Relaxed structures from a DFT study of Ge on As's site at the As core of the 90° Shockley partial in GaAs (F-43m)

They can include metastable forms and reference structures, such as a clean host or a free molecule. Learned potentials proposed many of the starting structures, and made any amorphous part.

The defect in the dipole's cell (As287Ga288Ge, charge +1), relaxed in r2SCAN:
576
Lattice="19.6274 -19.6999 0.0151 21.968 19.6999 -0.0305 0 0 16.0337" pbc="T T T"
Ga 22.721 -15.988 0.01
As 15.679 -13.531 0.01
As 22.622 -13.534 0.006
Ga 17.997 -12.708 0.011
As 10.98 -10.257 0.02
As 17.967 -10.248 0.008
Ga 20.286 -9.432 0.005
As 20.321 -6.973 0.005
As 27.204 -6.985 -0.002
Ga 22.639 -6.15 0.002
Ga 29.509 -6.188 0.014
Ga 8.599 -6.127 0.015
Ga 15.7 -6.145 0.001
As 8.508 -3.663 0.017
As 15.823 -3.686 -0.002
As 22.759 -3.692 0
As 29.565 -3.735 0.001
Ga 3.813 -2.872 0.011
Ga 18.185 -2.872 0.002
As 18.521 -0.426 0
Ga 1.112 0.422 0.011
As 35.447 2.824 0.003
As 21.145 2.871 -0.007
As 14.354 3 -0.005
Ga 23.482 3.705 -0.012
Ga 37.752 3.71 -0.011
Ga 16.645 3.754 -0.004
As 30.599 6.104 0.028
As 16.712 6.186 0.005
As 23.587 6.161 -0.005
Ga 19.008 6.993 -0.004
Ga 25.919 6.97 -0.002
Ga 32.937 6.951 -0.003
As 12.134 9.414 -0.012
As 19.025 9.438 0.001
As 25.95 9.434 -0.004
Ga 14.433 10.206 0.028
Ga 21.324 10.264 -0.007
Ga 28.276 10.255 0.008
As 21.283 12.72 -0.011
As 28.249 12.724 -0.007
Ga 16.688 13.466 -0.008
Ga 23.586 13.54 -0.013
As 23.476 15.999 -0.023
Ga 18.849 16.795 -0.018
As 3.465 -0.416 0.062
Ga 7.896 0.425 0.068
Ga 30.589 3.616 0.071
As 14.406 12.64 0.07
Ga 31.884 -3.009 0.199
Ga 13.897 0.618 0.245
As 32.453 -0.619 0.72
Ga 11.624 0.618 1.329
As 34.74 -0.618 1.753
Ga 12.175 -6.064 1.947
As 12.234 -3.575 1.861
As 28.784 -0.473 1.931
Ga 24.32 0.423 1.927
As 10.966 2.935 1.903
Ga 8.702 7.018 1.95
As 16.986 -16.817 2.011
Ga 19.286 -15.981 2.015
As 19.169 -13.53 2.011
As 26.043 -13.5 1.99
Ga 14.467 -12.749 2.015
Ga 21.472 -12.708 2.008
As 14.464 -10.264 2.009
As 21.439 -10.255 2.006
As 28.307 -10.253 1.991
Ga 30.617 -9.5 2.002
Ga 9.816 -9.4 2.028
Ga 16.798 -9.436 2.014
Ga 23.74 -9.428 2.006
As 30.607 -7.076 2.005
As 16.838 -6.967 2.019
As 23.769 -6.978 2.004
As 9.827 -6.905 2.015
Ga 19.175 -6.154 2.011
Ga 26.076 -6.169 1.998
As 5.024 -3.674 2.024
As 19.301 -3.693 2.017
As 26.167 -3.715 1.994
Ga 35.109 -3.038 2.011
Ga 21.64 -2.86 2.001
Ga 28.476 -2.93 2.004
Ga 14.671 -2.823 1.982
As 21.96 -0.411 1.983
Ga 17.484 0.427 2.021
Ga 39.287 0.432 1.974
As 4.237 2.876 1.999
As 17.716 2.876 2.002
As 24.638 2.87 1.984
Ga 34.15 3.565 2.006
Ga 20.027 3.703 1.999
Ga 27.018 3.661 1.987
Ga 6.488 3.765 1.962
Ga 13.213 3.824 1.976
As 27.09 6.133 1.997
As 34.1 6.069 1.993
As 13.27 6.24 2.004
As 20.131 6.156 2.001
Ga 29.437 6.939 2.037
Ga 15.579 6.985 2.011
Ga 22.442 6.986 1.999
As 15.583 9.418 2.027
As 22.475 9.445 1.999
As 29.462 9.429 2.013
Ga 17.874 10.241 2.008
Ga 24.79 10.266 1.999
As 17.834 12.687 2.007
As 24.762 12.729 1.994
Ga 20.12 13.523 1.997
Ga 27.079 13.562 1.999
As 20.009 15.977 1.985
Ga 22.289 16.813 1.981
As 21.981 19.272 1.983
Ga 32.893 -6.296 2.114
Ga 7.344 -2.808 2.06
As 15.179 -0.404 2.063
Ga 4.638 0.432 2.058
As 31.706 2.765 2.128
As 32.854 -3.868 2.233
As 7.027 -0.351 2.199
Ga 31.037 0.381 2.442
As 11.757 -0.368 3.666
Ga 11.17 -2.767 3.917
As 38.09 -0.43 3.917
Ga 27.648 0.398 3.893
Ga 35.701 0.411 3.879
Ga 9.857 3.813 3.934
As 9.846 6.239 3.948
As 20.44 -16.821 4.018
Ga 22.726 -15.984 4.018
As 15.675 -13.543 4.014
As 22.616 -13.538 4.013
Ga 17.996 -12.717 4.014
Ga 24.906 -12.713 4.008
As 10.98 -10.267 4.025
As 17.97 -10.258 4.013
As 24.865 -10.27 4.008
Ga 27.161 -9.472 3.999
Ga 13.302 -9.396 4.005
Ga 20.288 -9.438 4.011
As 20.326 -6.981 4.01
As 27.159 -7.041 4.005
As 13.322 -6.904 3.985
Ga 29.47 -6.33 4.01
Ga 22.641 -6.152 4.006
Ga 15.678 -6.116 4.019
Ga 8.671 -6.019 4.025
As 29.458 -3.917 3.998
As 36.241 -3.77 4.034
As 22.758 -3.697 4.002
As 15.773 -3.646 4.029
As 8.693 -3.506 4.028
Ga 3.789 -2.884 4.018
Ga 18.155 -2.853 4.016
Ga 25.077 -2.876 3.995
As 3.457 -0.426 4.018
As 25.341 -0.422 3.969
Ga 1.132 0.427 3.998
Ga 20.86 0.424 4.013
As 28.15 2.824 4.02
As 14.292 2.883 3.964
As 21.154 2.873 4
As 35.418 2.854 3.994
As 7.573 2.994 3.988
Ga 16.591 3.693 4.003
Ga 23.492 3.702 3.991
Ga 37.753 3.698 3.978
As 16.686 6.143 4.013
As 23.597 6.164 3.998
Ga 32.939 6.936 4.006
Ga 12.139 7.024 4.005
Ga 18.988 6.965 4.005
Ga 25.93 6.982 3.998
As 12.129 9.447 4.01
As 19.015 9.415 4.007
As 25.971 9.454 3.999
Ga 14.441 10.199 4.038
Ga 21.314 10.25 4.004
Ga 28.3 10.296 4.007
As 21.276 12.706 4.001
As 28.305 12.782 3.997
Ga 16.691 13.481 4.019
Ga 23.577 13.529 3.996
As 23.46 15.985 3.988
Ga 18.854 16.817 3.982
As 18.502 -0.408 4.064
Ga 14.059 0.42 4.057
Ga 30.574 3.602 4.125
As 30.595 6.093 4.068
As 14.423 12.626 4.078
Ga 31.67 -3.044 4.24
Ga 8.053 0.61 4.263
As 31.15 -0.64 4.767
Ga 10.32 0.612 5.348
As 28.847 -0.623 5.759
As 34.783 -0.482 5.926
Ga 39.253 0.421 5.931
As 10.945 2.93 5.915
As 16.961 -16.824 6.017
Ga 19.269 -15.992 6.02
As 19.159 -13.538 6.021
As 26.043 -13.498 6.025
Ga 14.504 -12.706 6.019
Ga 21.464 -12.718 6.02
As 21.43 -10.264 6.018
As 28.309 -10.254 6.004
As 14.483 -10.236 6.006
Ga 30.612 -9.477 6.031
Ga 9.817 -9.403 6.028
Ga 16.813 -9.425 6.015
Ga 23.732 -9.439 6.011
As 30.604 -7.051 6.038
As 16.851 -6.964 6.01
As 23.755 -6.991 6.013
As 9.827 -6.909 6.027
Ga 19.185 -6.152 6.012
Ga 26.061 -6.2 6.012
Ga 12.172 -6.064 6.008
As 26.127 -3.755 6.01
As 5.003 -3.701 6.014
As 19.31 -3.695 6.008
As 12.225 -3.571 6.003
Ga 28.429 -3.028 5.988
Ga 21.649 -2.864 6.008
Ga 35.078 -2.946 6.019
Ga 7.314 -2.831 6.014
As 21.97 -0.417 6.011
Ga 4.485 0.435 6.043
Ga 24.298 0.436 5.993
As 4.233 2.887 6.009
As 17.699 2.867 6.011
As 24.62 2.881 6.004
Ga 13.236 3.729 5.974
Ga 20.021 3.692 6.003
Ga 26.983 3.691 6
Ga 34.233 3.682 6.037
Ga 6.498 3.766 6.019
As 20.127 6.149 6.009
As 34.153 6.148 6.01
As 13.259 6.171 5.994
As 27.079 6.155 6.01
Ga 8.707 7.012 5.968
Ga 15.56 6.965 6.018
Ga 22.441 6.976 6.003
Ga 29.421 6.971 6.043
As 15.577 9.402 6.037
As 22.473 9.435 6.006
As 29.456 9.449 6.018
Ga 17.873 10.222 6.012
Ga 24.789 10.253 6.004
As 17.842 12.667 6.011
As 24.755 12.715 5.999
Ga 20.119 13.528 6.002
Ga 27.07 13.54 5.996
As 20.009 15.986 5.991
Ga 22.29 16.823 5.99
As 21.983 19.284 5.965
Ga 32.901 -6.285 6.093
Ga 14.636 -2.794 6.056
As 6.78 -0.41 6.098
Ga 17.329 0.426 6.066
As 31.908 2.817 6.144
As 32.864 -3.853 6.175
As 14.93 -0.342 6.194
Ga 32.55 0.429 6.465
As 10.191 -0.396 7.671
Ga 10.827 -2.794 7.918
As 25.495 -0.421 7.933
Ga 27.899 0.406 7.91
Ga 35.925 0.386 7.889
Ga 9.871 3.782 7.932
As 20.433 -16.823 8.026
Ga 22.722 -15.987 8.027
As 15.678 -13.532 8.027
As 22.622 -13.534 8.023
Ga 17.996 -12.709 8.027
Ga 24.903 -12.673 8.017
As 10.98 -10.255 8.036
As 17.967 -10.249 8.024
As 24.878 -10.233 8.017
Ga 13.312 -9.42 8.015
Ga 20.286 -9.432 8.022
Ga 27.182 -9.431 8.008
As 20.322 -6.973 8.021
As 27.202 -6.987 8.018
As 13.352 -6.944 7.992
Ga 22.64 -6.15 8.019
Ga 29.508 -6.194 8.037
Ga 8.599 -6.127 8.032
Ga 15.7 -6.145 8.018
As 36.227 -3.794 8.007
As 8.508 -3.663 8.034
As 15.824 -3.686 8.015
As 22.761 -3.691 8.016
As 29.562 -3.741 8.032
Ga 3.814 -2.872 8.029
Ga 18.185 -2.872 8.018
Ga 25.084 -2.863 8.012
As 18.52 -0.426 8.017
As 38.229 -0.438 7.967
Ga 1.113 0.422 8.029
Ga 20.848 0.425 8
As 35.443 2.824 8.023
As 7.625 2.891 8.001
As 21.145 2.872 8.011
As 28.189 2.85 7.979
As 14.354 3 8.012
Ga 23.481 3.706 8.009
Ga 37.751 3.709 8.005
Ga 16.645 3.754 8.013
As 30.6 6.11 8.038
As 9.839 6.21 7.967
As 16.712 6.186 8.022
As 23.586 6.162 8.013
Ga 12.14 6.986 7.996
Ga 19.008 6.992 8.014
Ga 25.919 6.97 8.018
Ga 32.938 6.954 8.015
As 12.133 9.413 8.006
As 19.026 9.438 8.02
As 25.951 9.434 8.014
Ga 14.433 10.206 8.041
Ga 21.324 10.264 8.01
Ga 28.276 10.255 8.025
As 21.283 12.72 8.008
As 28.249 12.724 8.01
Ga 16.687 13.465 8.007
Ga 23.586 13.54 8.004
As 23.477 15.998 7.995
Ga 18.848 16.797 7.998
As 3.466 -0.417 8.08
Ga 7.897 0.425 8.085
Ga 30.593 3.625 8.095
As 14.404 12.641 8.083
Ga 31.874 -3.006 8.24
Ga 13.897 0.618 8.263
As 32.409 -0.61 8.749
Ga 11.625 0.618 9.347
As 34.712 -0.622 9.759
As 12.234 -3.575 9.878
Ga 24.324 0.423 9.947
As 10.966 2.935 9.92
As 16.982 -16.817 10.028
Ga 19.283 -15.982 10.031
As 19.168 -13.531 10.028
As 26.042 -13.501 10.007
Ga 14.468 -12.744 10.033
Ga 21.471 -12.709 10.025
As 14.466 -10.261 10.026
As 21.437 -10.256 10.023
As 28.306 -10.256 10.008
Ga 30.615 -9.501 10.019
Ga 9.816 -9.399 10.045
Ga 16.799 -9.434 10.031
Ga 23.739 -9.429 10.024
As 30.604 -7.08 10.027
As 16.839 -6.965 10.035
As 23.768 -6.979 10.022
As 9.828 -6.904 10.032
Ga 19.176 -6.154 10.028
Ga 26.074 -6.169 10.019
Ga 12.175 -6.063 9.963
As 5.025 -3.675 10.041
As 19.302 -3.693 10.033
As 26.168 -3.716 10.015
Ga 35.09 -3.043 10.025
Ga 21.641 -2.86 10.018
Ga 28.476 -2.926 10.04
Ga 14.672 -2.823 9.999
As 28.81 -0.476 9.961
As 21.963 -0.412 9.996
Ga 17.485 0.427 10.039
Ga 39.276 0.431 9.988
As 4.236 2.876 10.016
As 17.716 2.877 10.019
As 24.642 2.87 10.001
Ga 34.139 3.575 10.023
Ga 20.027 3.703 10.017
Ga 27.024 3.659 10.017
Ga 6.488 3.764 9.979
Ga 13.213 3.825 9.993
As 27.092 6.133 10.015
As 34.103 6.077 10.01
As 13.27 6.24 10.021
As 20.131 6.156 10.018
Ga 8.701 7.017 9.967
Ga 15.578 6.987 10.027
Ga 22.442 6.986 10.017
As 15.582 9.42 10.042
As 22.475 9.444 10.017
As 29.463 9.428 10.029
Ga 17.873 10.242 10.024
Ga 24.79 10.266 10.017
As 17.832 12.689 10.024
As 24.763 12.729 10.012
Ga 20.117 13.523 10.013
Ga 27.08 13.561 10.016
As 20.006 15.978 10.002
Ga 22.286 16.813 9.997
As 21.973 19.272 9.997
Ga 32.89 -6.297 10.127
Ga 7.344 -2.808 10.077
As 15.18 -0.404 10.081
Ga 4.638 0.431 10.075
As 31.711 2.782 10.13
Ga 29.44 6.938 10.055
As 7.027 -0.352 10.216
As 32.843 -3.879 10.262
Ga 31.064 0.399 10.546
As 11.757 -0.368 11.683
Ga 11.17 -2.767 11.934
As 38.078 -0.43 11.93
Ga 27.657 0.376 11.931
Ga 35.681 0.407 11.902
As 20.437 -16.823 12.034
Ga 22.724 -15.986 12.034
As 15.674 -13.544 12.031
As 22.614 -13.54 12.03
Ga 17.994 -12.718 12.031
Ga 24.903 -12.716 12.025
As 10.982 -10.264 12.042
As 17.969 -10.259 12.03
As 24.861 -10.274 12.025
Ga 27.156 -9.475 12.016
Ga 13.303 -9.393 12.022
Ga 20.287 -9.439 12.028
As 20.325 -6.982 12.027
As 27.154 -7.048 12.023
As 13.323 -6.902 12.001
Ga 29.46 -6.324 12.028
Ga 22.639 -6.153 12.024
Ga 15.679 -6.115 12.036
Ga 8.671 -6.02 12.043
As 29.468 -3.922 12.02
As 36.232 -3.765 12.05
As 22.756 -3.698 12.019
As 15.773 -3.645 12.046
As 8.693 -3.507 12.045
Ga 3.788 -2.885 12.034
Ga 18.157 -2.853 12.032
Ga 25.074 -2.876 12.015
As 3.454 -0.427 12.034
As 25.342 -0.425 11.982
Ga 1.128 0.426 12.012
Ga 20.864 0.423 12.03
As 28.163 2.812 12.037
As 14.291 2.883 11.981
As 21.155 2.872 12.017
As 35.41 2.854 12.009
As 7.573 2.994 12.005
Ga 16.591 3.695 12.02
Ga 23.495 3.7 12.009
Ga 37.744 3.696 11.994
Ga 9.857 3.813 11.952
As 16.685 6.145 12.03
As 9.845 6.238 11.965
As 23.599 6.162 12.015
Ga 32.939 6.94 12.023
Ga 12.138 7.025 12.023
Ga 18.988 6.965 12.022
Ga 25.933 6.981 12.016
As 12.129 9.447 12.027
As 19.014 9.416 12.024
As 25.971 9.453 12.016
Ga 21.313 10.251 12.021
Ga 28.302 10.293 12.025
As 21.274 12.707 12.017
As 28.306 12.78 12.014
Ga 16.685 13.486 12.035
Ga 23.575 13.529 12.012
As 23.458 15.986 12.003
Ga 18.846 16.818 11.997
As 18.505 -0.408 12.08
Ga 14.06 0.42 12.074
Ga 30.592 3.601 12.146
As 30.598 6.094 12.085
Ga 14.441 10.199 12.054
As 14.42 12.624 12.093
Ga 31.666 -2.981 12.251
Ga 8.053 0.61 12.28
Ge 31.18 -0.636 12.787
Ga 10.32 0.612 13.366
As 28.866 -0.616 13.789
Ga 39.247 0.419 13.944
As 10.945 2.93 13.932
As 16.957 -16.825 14.033
Ga 19.266 -15.994 14.036
As 19.157 -13.539 14.038
As 26.043 -13.499 14.042
Ga 14.507 -12.701 14.035
Ga 21.463 -12.719 14.037
As 21.428 -10.265 14.035
As 28.309 -10.255 14.02
As 14.485 -10.232 14.023
Ga 30.611 -9.475 14.048
Ga 9.817 -9.403 14.046
Ga 16.814 -9.423 14.032
Ga 23.729 -9.44 14.028
As 16.852 -6.963 14.027
As 23.752 -6.994 14.03
As 9.828 -6.909 14.044
Ga 19.185 -6.151 14.029
Ga 26.057 -6.199 14.027
Ga 12.172 -6.063 14.025
As 26.126 -3.759 14.027
As 5.003 -3.701 14.031
As 19.31 -3.695 14.025
As 12.225 -3.57 14.02
Ga 28.421 -3.001 13.991
Ga 21.649 -2.865 14.025
Ga 35.068 -2.938 14.037
Ga 7.314 -2.831 14.031
As 34.791 -0.475 13.965
As 21.972 -0.417 14.029
Ga 24.302 0.432 14.009
As 4.232 2.886 14.025
As 17.699 2.868 14.027
As 24.625 2.878 14.02
Ga 13.236 3.729 13.991
Ga 20.021 3.691 14.019
Ga 26.991 3.688 14.01
Ga 6.497 3.766 14.035
As 20.127 6.149 14.025
As 13.258 6.172 14.011
As 27.081 6.153 14.027
As 34.158 6.155 14.026
Ga 8.707 7.012 13.985
Ga 15.559 6.966 14.035
Ga 22.441 6.975 14.019
As 22.472 9.435 14.022
As 29.457 9.446 14.037
Ga 17.871 10.225 14.028
Ga 24.789 10.253 14.02
As 17.839 12.669 14.026
As 24.754 12.715 14.015
Ga 20.117 13.529 14.018
Ga 27.07 13.54 14.013
As 20.006 15.987 14.005
Ga 22.287 16.823 14.006
As 21.98 19.283 13.98
As 30.605 -7.05 14.052
Ga 32.904 -6.286 14.112
Ga 14.637 -2.794 14.073
As 6.778 -0.411 14.114
Ga 4.483 0.434 14.058
Ga 17.331 0.426 14.083
Ga 34.231 3.69 14.054
Ga 29.424 6.966 14.06
As 15.576 9.404 14.055
As 32.861 -3.864 14.172
As 14.932 -0.342 14.211
As 31.92 2.826 14.172
Ga 32.526 0.414 14.46
As 10.19 -0.397 15.688
Ga 10.826 -2.794 15.935
Ga 27.895 0.391 15.871
Ga 35.945 0.388 15.908
Ga 9.871 3.782 15.949
As 20.432 -16.823 16.041
Ga 24.903 -12.672 16.034
As 24.879 -10.232 16.033
Ga 13.311 -9.421 16.032
Ga 27.183 -9.429 16.024
As 13.352 -6.945 16.009
As 36.228 -3.794 16.021
Ga 25.081 -2.861 16.022
As 25.491 -0.421 15.96
As 38.243 -0.439 15.99
Ga 20.85 0.424 16.016
As 28.186 2.84 15.994
As 7.625 2.891 16.018
As 9.839 6.211 15.983
Ga 12.14 6.987 16.013
